Calculated properties

Task: estimate the r²SCAN+U result for LiNiScF6 (space group P4_2nm, tetragonal).
Answer: magnetisation 0.23 T

Task: estimate the r2SCAN result for RbK2NpF6 (space group P2_1/c, monoclinic).
Answer: energy of formation -3.39 eV per atom